Calculated properties

When Be on Al's site in alpha-Al2O3 in R-3c (charge +3, Be relaxed off the site) is calculated with r²SCAN, the Be displacement from the ideal lattice site is 0.77 Å.
When Be$_{\mathrm{In}}$ in zinc-blende InP in F$\bar{4}$3m (defect charge of -1) is calculated with r²SCAN, the Be displacement from the ideal lattice site is 0.01 Å.
We ran r²SCAN on Be$_{\mathrm{C}}$ in 3C-SiC (neutral charge state, spin magnetic moment 2 μ$_B$) and found that its Be displacement from the ideal lattice site is 0.04 Å.